We ran r²SCAN on a gallium–yttrium defect pair (Ga(Al)–Y(Al)) in AlN (aluminum nitride) (net charge 0 e) and found that its Bader atomic charge at a single N site (distance to defect centre: 1.3 Å) is -2.10 e, its Bader atomic charge at a single N site (distance to defect centre: 2.2 Å) is -2.29 e, its average Bader charge of 2 N atoms 2.5 Å from the defect center is -2.21 e, its average Bader charge of 2 N atoms 3.3 Å from the defect center is -2.29 e, its Bader atomic charge at a single N site (distance to defect centre: 3.4 Å) is -2.22 e and its average Bader charge of 2 Al atoms 3.9 Å from the defect center is 2.42 e.
When an O atom (bonded to 2 Ga and 1 Zn; 3.27 Å from the defect) at an O vacancy holding one H (charge +1; as H on metal; the missing O was bonded to 2 Ga and 1 Zn; nearest metals Ga at 1.8 Å, Zn at 2.0 Å, Ga at 2.8 Å, Zn at 3.3 Å and Ga at 3.5 Å) in amorphous multicomponent oxide with In, Ga and Zn cations in a mole ratio of 1:3:2 is calculated with r²SCAN (remark: not checked against measurements; a learned potential made the glass; includes a lasting rearrangement of the glass; without the cell's charged background, about 0.2 eV higher per unit of positive charge; with the core hole its sign may differ), the initial-state O 1s core-level shift (CLS) from the mean O binding energy in the defect-free film is -0.03 eV and the ΔEB(O 1s, initial state) with respect to the same site in the defect-free cell is -0.01 eV.
When sulfur atoms randomly occupying nitrogen lattice sites in TiN (titanium nitride) (#225) (12.0 defects per 100 lattice sites, i.e. 24% of the N sublattice) is calculated with LDA on PBEsol geometries, the N(EF) is 0.48 states/(eV atom).
When a magnesium–vacancy defect pair (Mg(In)–V(P)) in InP (indium phosphide) (charge +1, spin 1/2, about C3v symmetry, nucleus: P with 4 In at 2.55 to 2.56 Å, 6.31 Å from the atom with the most spin, mean of 6 alike) is calculated with PBEsol on HSE06 geometries (remark: this charge is never the stable one; the isotropic part lacks core polarization; in a test radical the isotropic part was over 25% off the all-electron value), the ³¹P isotropic hyperfine interaction a_iso is 16.0 MHz and the ³¹P dipolar HFC A_dip (A∥ = A_iso + 2A_dip) is 1.40 MHz.
When a suspended 1.52 nm diameter [100]-oriented nanowire of ScAl (#221) (32-atom Al₁₆Sc₁₆ repeat unit, axial transport at 300 K) is calculated with RPBE on rescaled r2SCAN geometries (remark: not checked against measurements), the Sharvin conductance at a Fermi-level offset of -0.2 eV is 9.28 G₀, the Sharvin conductance at a Fermi-level offset of -0.1 eV is 9.48 G₀, the Sharvin conductance at a Fermi-level offset of +0.1 eV is 10.6 G₀ and the Sharvin conductance at a Fermi-level offset of +0.2 eV is 9.95 G₀.
We ran PBEsol on HSE06 geometries on a carbon–tin defect pair (C(O)–Sn(Hf)) in monoclinic hafnium oxide (charge -1, spin 1/2, on the O site with 4 Hf at a mean 2.20 Å, about C1 symmetry, nucleus: Hf with 6 O at 2.05 to 2.28 Å and 1 C at 2.31 Å, 2.31 Å from the atom with the most spin) (remark: this charge is never the stable one; the isotropic part lacks core polarization) and found that its isotropic hyperfine coupling constant of ¹⁷⁷Hf is 86.7 MHz and its dipolar ¹⁷⁷Hf hyperfine coupling constant T (A∥ = a_iso + 2T) is 14.1 MHz.
When the band of the Ga-N stretch of N bonded to two C and Ga (mixed with the motion of the slab's own bonds; skeletal bend at N bonded to two C and Ga; the lower in wavenumber of 2 such; one mode per cell) at the reacting site after the step SiMe3(NMe2) → SiMe3* + NMe2* on GaAs(110) (bare) (1.4 nm² supercell) is calculated with rev-vdW-DF2 (remark: the product may have lower forms), the average length of the stretching bonds is 1.887 Å.
When N-doped 2H-MoS₂ (P63/mmc) with 1.56% of S sites substituted (5.8×10²⁰ cm⁻³) (layered bulk, neutral dopants in a periodic supercell, undoped r2SCAN+rVV10 lattice parameters, without SOC) is calculated with LAK on r2SCAN+rVV10 geometries (remark: the same calculation in HSE06 missed its lab check), the optical m* (undoped host, RBA, same hole density p) is 0.836 m₀ and the ħω_p (unscreened, undoped host in the RBA, equal hole density) is 0.975 eV.
We ran r2SCAN+rVV10 on the band of the N-C stretch of CH2 bonded to C and N (mixed with the C-C stretch of CH3 bonded to C; 2 modes per cell) at the reacting site after the step O-H* + Hf(NEtMe)4 → O-Hf(NEtMe)3* + HNEtMe on amorphous SiO₂ surface with 4.1 OH groups per nm² (1.5 nm² supercell) (remark: one small patch, and a learned potential made the glass; the product may have lower forms) and found that its average length of the stretching bonds is 1.466 Å, its bond-parallel Cartesian force constant k∥ between the two bonded atoms is 17.6 eV/Å² and its proportion of the band due to the named motion is 32 %.
When the etch step (*N)2(*NH)Si(OH) + HF(g) + HF(g) → (*N)(*NH)SiF(OH) + *NH + HF(g) (HF breaking the Si-N back bond (to *N), with a second HF as the proton's relay) on β-Si₃N₄(0001) with 6.0 × 10¹⁴ OH/cm² and 6.0 × 10¹⁴ NH/cm² (1.50 nm² supercell) is calculated with RPBE//r2SCAN+rVV10 (remark: not checked against measurements; the surface is metastable, as it has a lower form), the co-adsorption energy of the two reactant molecules (negative if bound) is -0.48 eV, the relative energy of the separated products (separated reactants = 0) is 0.69 eV, the reaction energy from separated reactants to separated products at the most favorable site found is 0.05 eV and the ΔE (separated reactants → adsorbed products) is 0.41 eV.
When a Si vacancy with added 2 H (charge -1; spin moment 1 μB; 3.4 Å into the Si from the interface; nearest its centre are H at 1.0 Å, H at 1.0 Å and Si at 2.3 Å) in a stack of SiO2 on Si(001) (model 3) is calculated with PBEsol on HSE06 geometries (remark: atoms' shifts narrowly missed their lab check; one small model of the interface), the defect-induced initial-state Si 2p CLS of a single atom at 2.3 Å from the centre of the defect is -0.37 eV, the defect-induced initial-state Si 2p binding-energy shift for one atom 2.4 Å from the defect center (lower-valued of 2 site types at that distance) is -0.65 eV, the defect-induced initial-state Si 2p binding-energy shift for one atom 2.4 Å from the defect center (higher-valued of 2 site types at that distance) is -0.55 eV, the defect-induced initial-state Si 2p CLS of a single atom at 2.5 Å from the centre of the defect is -0.53 eV, the defect-induced initial-state Si 2p binding-energy shift averaged over 2 atoms 3.6 Å from the defect center is -0.28 eV and the defect-induced initial-state Si 2p binding-energy shift for one atom 3.7 Å from the defect center (lower-valued of 2 site types at that distance) is -0.34 eV.
When the gas-phase reaction of HfI₄ with (CH₃)₂NNH₂ to form Hf(CH₃N(CH₃)NH)I3 by proton transfer and HI elimination is calculated with PBE0-D3(BJ)//ωB97X-D3(BJ) (remark: the same calculation in ωB97M-V missed its lab check on activation energies), the singlet TS enthalpy at 298 K with respect to the isolated reactants (step 1 of 2) is -6.0 kJ mol⁻¹.
We ran PBEsol on polar orthorhombic HfO₂ (space group Pca2_1) with 6.25% of the cations replaced by Y and 6.25% by P (0 GPa, Hf₂₈Y₂P₂O₆₄ quasirandom supercell, single configuration) and found that its mean static relative permittivity at constant strain is 27.8, its low-frequency dielectric constant along [100], the long axis, at constant strain is 21.4, its clamped static relative permittivity along b is 28.2 and its static dielectric tensor component ε33 at fixed strain, with 3 along the polar axis c is 33.7.
When W on Hf's site near the interface of monoclinic HfO2(001) on amorphous SiO2 (interface 2, 1.1 Å deep in monoclinic HfO₂, 7 bonds to O) is calculated with HSE06 (remark: one site in one model; one charge is only metastable; includes a wider rearrangement of the stack; this method missed its lab check), the E(-2/-3) − Ev, m-HfO₂ is 5.74 eV, the (-2/-3) charge transition level below the CBM of monoclinic HfO₂ is -0.06 eV, the (-2/-3) charge transition level above the a-SiO₂ VBM is 6.35 eV and the EC − Et (-2/-3, a-SiO₂) is 1.12 eV.
We ran transition-state theory on rev-vdW-DF2//r2SCAN+rVV10 on the reaction O-H* + TiBr4 → O-TiBr3* + HBr (first ligand exchange) on hydroxylated anatase TiO2(001), with 4.7 terminal OH per nm² (1.28 nm² cell) (remark: r2SCAN+rVV10 missed its lab check on barriers; a lower path may exist) and found that its log10 of the gas-surface reaction rate in s⁻¹ per free site at a reactant gas pressure of 1 Torr and 100 °C is -1.5, its log10 of the gas-surface reaction rate in s⁻¹ per free site at a reactant gas pressure of 1 Torr and 200 °C is -1.1, its log10 of the gas-surface reaction rate in s⁻¹ per free site at a reactant gas pressure of 1 Torr and 300 °C is -0.8 and its log10 of the gas-surface reaction rate in s⁻¹ per free site at a reactant gas pressure of 1 Torr and 400 °C is -0.6.
When Hf(NH2)(HF)F3 adsorbed on Hf/N-terminated HfN(100) is calculated with rev-vdW-DF2 (remark: some starts fell apart, so it may be short-lived), the d_min(Hf–N), adsorbate Hf to surface N is 2.05 Å, the shortest Hf-Hf bond length at the adsorbate/surface interface is 3.15 Å, the d_min(F–Hf), adsorbate F to surface Hf is 2.27 Å, the d_min(N–Hf), adsorbate N to surface Hf is 2.35 Å, the longest Hf–F bond in the adsorbed species is 2.41 Å and the d_F–H of the adsorbed species is 0.97 Å.
We ran r2SCAN+rVV10 on Be-doped polar orthorhombic ZrO₂ (Pca2₁) with Be on 3.12% of cation sites and charge-compensating vacancies on 1.56% of O sites (biaxially strained (0%) (111) film, single Zr₃₁BeO₆₃ SQS, coherent polarization reversal through the tetragonal structure) (remark: this method missed its lab check; real films switch at far lower fields) and found that its intrinsic switching field from the maximum slope of the energy path, forward is 7.1 MV/cm and its theoretical intrinsic coercivity from the steepest slope of the polarization-reversal path, backward is 15.6 MV/cm.
When the reaction Si3H8(g) → Si3H7* + H* (dissociative adsorption) at neighbouring atoms of two dimers in one row (bare Si and bare Si) on otherwise H-passivated Si(001)-2×1 surface (surface cell area 2.36 nm²) is calculated with transition-state theory on r2SCAN+rVV10 (remark: this method missed its lab check on barriers), the log10(k/s⁻¹) from the adsorbed state at 800 °C is 12.0 and the log10(k/s⁻¹) from the adsorbed state at 1000 °C is 12.1.
We ran r2SCAN on r2SCAN+rVV10 geometries on a C atom (bonded to H, N and C; one of 2 alike) of intact adsorbed pyridine on clean bixbyite In₂O₃(111) surface (adsorption density 0.56 nm⁻²) and found that its ground-state Bader charge of C is 0.46 e and its peak-to-peak variation of the initial-state carbon 1s shift among like atoms is 0.11 eV.
When PtF₆ + PH₃ → Pt(PH₂)F₅ + HF (gas-phase protonolysis) is calculated with r2SCAN-D4//ωB97X-D3(BJ) (remark: the same calculation in ωB97M-V missed its lab check on transition metals' reaction enthalpies; a species has a lower, rearranged form; strong spin-orbit coupling is left out; a species is a high-lying triplet, not what would really form), the enthalpy of reaction at 298 K is -182.4 kJ mol⁻¹.
When the reaction Zn-O + NH3 → Zn-NH2 + H-O of one molecule with one Zn-O bond in non-crystalline InGaZnO₄ (at one 1.97 Å bond picked for a low transition state, with the attacked Zn bonded to 5 O, and the leaving O to 2 Zn, 1 Ga and 1 In at angles of 91°, 104° and 148° to the bond, with the molecule beside it, before it reacts) is calculated with r2SCAN+rVV10 (remark: a learned potential made the glass; other bonds change too), the distance of the departing oxygen atom from the attacked zinc atom is 2.03 Å, the Zn–N distance (attacked atom to the molecule's N) is 3.18 Å, the distance between the attacking molecule's nitrogen and the transferring hydrogen is 1.05 Å and the internuclear distance r from the migrating H to the leaving-group O is 1.76 Å.
When AlMe2(OiPr) adsorbed on bare In0.5Ga0.5As(110) (coverage 0.51 per nm², intact) is calculated with rev-vdW-DF2//r2SCAN+rVV10 (remark: the same calculation in r2SCAN+rVV10 missed its lab check; the alloy is an ordered stand-in; counts from the monomer, though the vapour can be largely dimers), the adsorption energy (negative if bound) is -1.47 eV.
We ran ωB97X-D3(BJ) on gaseous VO(OEt)3⁻ (doublet, anion of: triethoxooxovanadium) and found that its lowest Hirshfeld spin population on one ethoxo ligand is 0.01 and its highest Hirshfeld spin population on one ethoxo ligand is 0.05.
We ran r²SCAN on (V_N + O) near the interface of polar-oriented Al₀.₂₅Ga₀.₇₅N with overlying Si₃N₄ (interface 1, a-Si₃N₄ on the metal face of Al₀.₂₅Ga₀.₇₅N(0001), 1.2 Å into the Si₃N₄) (remark: one site in one model; not checked against measurements) and found that its passivation energy referenced to molecular O₂ (negative = exothermic, EF at mid-gap of Al₀.₂₅Ga₀.₇₅N) is -6.09 eV and its passivation reaction energy (negative if exothermic) from H2O, releasing H2 (Fermi level at mid-gap of Al0.25Ga0.75N) is -3.60 eV.